{"formula": "regular Si-Ge bond near the interface of SiO2 on Ge(001)", "case": "0.2 Å into the amorphous SiO2 from interface 2, total charge 0, reaction: Si-Ge + H2O → Si-OH + H-Ge", "xc": "RPBE", "remark": "one path at one site in one model; not checked against measurements", "forward barrier [eV]": 0.90, "reverse barrier [eV]": 0.80, "reaction energy (final less initial state) [eV]": 0.10}
{"formula": "tetragonal (P42/nmc) phase of HfO2 doped with Ca on 6.25% of cation sites, with 3.12% of the O sites vacant for charge compensation", "case": "ε_xx = ε_yy = -2% referred to the polar phase's (111) plane, this phase's own lowest-energy orientation, one SQS realization, Hf30Ca2O62", "xc": "HSE06 on r2SCAN+rVV10 geometries", "remark": "the same calculation in r2SCAN+rVV10 missed its lab check; the tetragonal cell is distorted, and is tetragonal only on average", "energy relative to the polar Pca21 film [meV per formula unit]": -45.9}
{"formula": "the gas-phase dissociation Zr(OMe)3(OSiMe3)⁺ → Zr(OMe)3⁺ + OSiMe3", "xc": "ωB97M-V//ωB97X-D3(BJ)", "remark": "not checked against measurements", "dissociation energy at 0 K [eV]": 2.77}
{"formula": "gas-phase ligand exchange Ru(acac)3 + BH3 → RuH(acac)2 + BH2OC(CH3)(CHC(CH3)(O))", "case": "acac: acetylacetonate", "xc": "PW6B95-D3(BJ)//ωB97X-D3(BJ)", "remark": "not checked against measurements", "transition-state enthalpy at 298 K (relative to the separated reactants, doublet path, step 1 of 2) [kJ/mol]": -29.2}
{"formula": "rutile TiO2", "sg": "P42/mnm", "case": "vacancy on the oxygen sublattice (VO), net spin moment: 1 μB for charge +1, 2 μB for charge 0", "xc": "HSE", "remark": "depends on the cell's size; the host also self-traps holes; such energies were too low in their lab check", "vertical emission energy if radiative (hole capture at charge 0) [eV]": 2.25}
{"formula": "V_O + 2H defect close to the orthorhombic Hf0.5Zr0.5O2(100)/amorphous SiO2 interface", "case": "in the amorphous SiO2, 0.6 Å away from interface 1", "xc": "HSE", "remark": "one site in one model; the passivant doesn't stay bonded at the defect", "net spin moment (charge state +4) [μB]": 0.00}
{"formula": "amorphous Ga-Zn oxide (Ga:Zn = 1:2)", "case": "Zn atom (neighbours O at 1.94, 1.96, 2.05 and 2.14 Å; nearest metal Ga at 2.89 Å; 5.11 Å from the defect) at an O vacancy with one H 2.9 Å away (charge 0; as H on metal; the missing O was bonded to 1 Ga and 3 Zn; the metals nearest to the vacant site are Zn at 1.7 Å, Zn at 1.9 Å, Ga at 3.4 Å, Zn at 3.4 Å and Ga at 3.6 Å)", "xc": "LAK on r2SCAN geometries", "remark": "not checked against measurements; a learned potential made the glass; the isotropic part lacks core polarization; this form is never the stable one in HSE06", "isotropic ⁶⁷Zn hyperfine coupling [MHz]": 7.4, "principal ⁶⁷Zn hyperfine value (smallest in size) [MHz]": 7.1, "principal ⁶⁷Zn hyperfine value (middle in size) [MHz]": 7.2, "principal ⁶⁷Zn hyperfine value (largest in size) [MHz]": 7.9}
{"formula": "amorphous In-Ga-O with In:Ga = 1:1", "case": "Ga atom (with a share of the trapped electrons; neighbours O at 1.84, 1.94, 2.06 and 2.21 Å; nearest metal In at 2.69 Å; 1.7 Å from the defect) at an O vacancy holding one H (charge -1; as H on metal; the missing O was bonded to 3 In and 1 Ga; nearest metals Ga at 1.7 Å, In at 2.0 Å, In at 2.4 Å, In at 2.7 Å and In at 2.9 Å)", "xc": "r²SCAN", "remark": "a learned potential made the glass; the structure isn't a minimum in HSE06; it may ionize in a larger cell; metals trap two of the electrons, and in HSE06 such forms are almost never as stable as charge +1", "gain of s electrons in the atom's sphere (relative to the same atom without the defect)": 0.14}
{"formula": "amorphous In-Ga-Zn oxide (In:Ga:Zn = 1:1:4)", "case": "Zn atom (bonded to 4 O; 3.88 Å from the defect) at an O vacancy (charge 0; the missing O was bonded to 4 Zn; nearest metals Zn at 1.6 Å, Zn at 1.9 Å, Zn at 1.9 Å, Zn at 3.0 Å and In at 3.6 Å)", "xc": "HSE06 on r2SCAN geometries", "remark": "such values missed their lab check; a learned potential made the glass; the sign means little, as η is near 1", "quadrupole coupling C_Q of ⁶⁷Zn [MHz]": 17.5}
{"formula": "hexagonal La2O3", "sg": "P-3m1", "case": "substitutional zirconium impurity at the lanthanum site (ZrLa), charge 0, spin 1/2, about Cs symmetry, nucleus: Zr with 5 O at 2.06 to 2.17 Å, part of the defect and with the most spin", "xc": "HSE", "remark": "hardly checked against measurements for such a metal; this charge is never the stable one; much of the isotropic part may be the PAW potential's error; the isotropic part is numerically unsure by about 3 MHz; the orbital term is left out, and may be large; the isotropic part lacks core polarization", "isotropic ⁹¹Zr hyperfine coupling a [MHz]": -46.5}
{"formula": "Ru48Si12N40 (amorphous)", "case": "rapidly cooled from the melt, vibrations excluded", "xc": "r2SCAN + Kubo-Greenwood on PBEsol geometries", "remark": "this method missed its lab check on glasses; some light atoms bonded to each other; quenched so fast that a real film may be bonded otherwise; not fully relaxed; a learned potential made the glass", "residual resistivity [μΩ cm]": 257}
{"formula": "tetragonal InAlP2", "sg": "P-4m2", "case": "substitutional sodium impurity at the indium site (NaIn)", "xc": "HSE", "remark": "not converged with the cell's size; a charge may not be stable", "transition level above valence band (+1/0) [eV]": 0.36, "transition level below conduction band (+1/0) [eV]": 1.91}
{"formula": "clean Ru(0001) surface", "case": "band of the in-plane vibration of H bonded to three Ru (mixed with the bend of CH bonded to two C and Ru; the lower in wavenumber of 2 such; 2 modes per cell) at the reacting site before the step C5H5* + H* → CpH (earlier: CpH dissociates at a bond to H), 1.0 nm² supercell", "xc": "GGA-PBEsol", "remark": "such values missed their lab check in r2SCAN+rVV10", "harmonic wavenumber (intensity-weighted mean) [cm-1]": 872}
{"formula": "CH2NH(ads) → CHNH(ads) + H(ads) on Al-terminated Ni2Al3(10-11)", "xc": "harmonic transition-state theory on RPBE//rev-vdW-DF2", "log10 of the forward rate constant in s⁻¹ (200 °C)": 6.3, "log10 of the forward rate constant in s⁻¹ (300 °C)": 7.6, "log10 of the forward rate constant in s⁻¹ (400 °C)": 8.4, "log10 of the backward rate constant in s⁻¹ (300 °C, per site at unit coverages)": 7.3, "log10 of the reaction probability per collision from the gas (300 °C)": 0.0}
{"formula": "P21/c monoclinic phase of ZrO2 with Mg dopants on 6.25% of cation sites and Ta co-dopants on 12.5%", "case": "σ = 0, single SQS configuration, Zr26Ta4Mg2O64", "xc": "r2SCAN+rVV10", "remark": "not checked against measurements", "mean optical permittivity": 4.88}
{"formula": "a P vacancy near the interface of Al2O3 on In-terminated InP(001)", "case": "2.0 Å into the InP from interface 1, the upper cation-terminated (001) face of InP against Al2O3, at a site bonded to 4 In", "xc": "HSE", "remark": "one site in one model; includes a wider rearrangement of the stack; a charge may be bound only by the small cell; this method missed its lab check", "vertical level above valence band of InP (charge +1 to 0) [eV]": 1.80, "relaxation energy after the vertical transition (charge +1 to 0) [eV]": 0.60, "vertical level above valence band of InP (charge 0 to +1) [eV]": 0.71, "relaxation energy after the vertical transition (charge 0 to +1) [eV]": 0.49, "mass-weighted displacement ΔQ between the charge states (+1/0) [amu^½ Å]": 6.9}
{"formula": "CH3CH2OH* decomposition to CH2CH2OH* and H* on the (111) face of rhodium carrying 1.9 acetylacetonate groups per square nanometer", "case": "1.57 nm² cell, acac: acetylacetonate", "xc": "rev-vdW-DF2", "remark": "this method missed its lab check on clean surfaces' barriers", "activation barrier from the adsorbed reactant [eV]": 0.73, "reverse activation barrier from the separately adsorbed products [eV]": 0.74}
{"formula": "aqueous [Cr(NH2OH)2(H2O)4]³⁺ ion", "case": "octahedral, quartet, ligand bound by 2 O on N, protonated at amine N ×2; ligand, in any protonation state: hydroxylamine", "xc": "ωB97M-V/SMD//B3LYP-D4 with no outer waters", "HOMO energy [eV]": -10.834, "LUMO energy (may be a diffuse state) [eV]": 0.025, "continuum solvation energy [kJ/mol]": -1816.6, "dipole moment (about the center of mass) [D]": 5.87}
{"formula": "cubic ZnS", "case": "iron in an interstitial position (Fe_i)", "xc": "DD-RSH-CAM", "remark": "a lower state may be missing; less sure for a partly filled d or f shell; a charge may not be stable; this method missed its lab check", "transition level above valence band (+3/+2) [eV]": 0.06, "transition level below conduction band (+3/+2) [eV]": 4.04}
{"formula": "HfO2", "sg": "Pca21", "case": "La on Hf's site next to interstitial H, charge 0, C1 symmetry, local vibrational mode: the highest of 2, mainly a stretch of O-H", "xc": "r²SCAN", "remark": "the neighbours' giving way would lower it by roughly 1%", "anharmonic fundamental wavenumber (along this mode alone) [cm-1]": 3395, "anharmonic first-overtone wavenumber [cm-1]": 6595, "anharmonic fundamental wavenumber (with D in place of H) [cm-1]": 2506, "anharmonic H/D wavenumber ratio": 1.355, "anharmonic change of the wavenumber (from the harmonic one) [%]": -5.2}
{"formula": "rutile SnO2", "case": "gallium-niobium pair (GaSn–NbSn), charge +1, spin 1/2, about Cs symmetry, nucleus: Sn with 6 O at 2.02 to 2.21 Å, 2.21 Å from the atom with the most spin, mean of 2 alike", "xc": "HSE", "remark": "the isotropic part lacks core polarization", "isotropic ¹¹⁹Sn hyperfine coupling a [MHz]": 104, "axial ¹¹⁹Sn hyperfine coupling b (A∥ = a + 2b) [MHz]": 5.41}
{"formula": "MoSi2 growth on Si-terminated h-MoSi2(10-11) by thermal ALD with sequential MoI4 and SiH3Cl pulses", "case": "doses: 10 Pa for 2 s then 100 Pa for 10 s, with 5 s purges", "xc": "a mean-field microkinetic model on r2SCAN+rVV10//rev-vdW-DF2 (worse than guessing on published processes)", "remark": "this model missed its lab check; growth from the precursor alone may be false; saturation is unsure, as dense layers rebuild the surface; self-limited growth, off the film's composition, with solid MoCl2 favoured", "net Mo growth per cycle (200 °C) [atoms/nm²]": 0.38, "net Si growth per cycle (200 °C) [atoms/nm²]": 0.13}
{"formula": "bare Si(100), with buckled dimers (p(2×2))", "case": "C atom (in C4H10N; bonded to 2 H, N and C; one of 2 alike) of reacted SiH2(NEt2)2 (split into C4H12NSi (on Si) and C4H10N (on Si)), coverage 0.42 per nm²", "xc": "r2SCAN ΔSCF on r2SCAN+rVV10 geometries", "remark": "its lab check passed, but had no case like this; other products may be lower", "core-level C 1s binding energy (from the vacuum level of the adsorbate-free surface, calibrated to one measured line) [eV]": 290.48}
{"formula": "hydroxylated α-phase Al2O3(0001) at 15.3 bridging OH per nm²", "case": "reaction O-H* + (O)2TaCl3* → (O)3TaCl2* + HCl (later ligand exchange; following O-H* + TaCl5 → O-TaCl4* + HCl and then O-H* + O-TaCl4* → (O)2TaCl3* + HCl; the grafted Ta is bonded to two O and one OH of the surface), 1.37 nm² surface cell", "xc": "transition-state theory on r2SCAN+rVV10", "remark": "this method missed its lab check on barriers; the products lie above the transition state", "log10 of the rate constant of crossing the barrier in s⁻¹ (100 °C)": 1.3, "log10 of the rate constant of crossing the barrier in s⁻¹ (200 °C)": 3.8, "log10 of the rate constant of crossing the barrier in s⁻¹ (300 °C)": 5.5, "log10 of the rate constant of crossing the barrier in s⁻¹ (400 °C)": 6.6}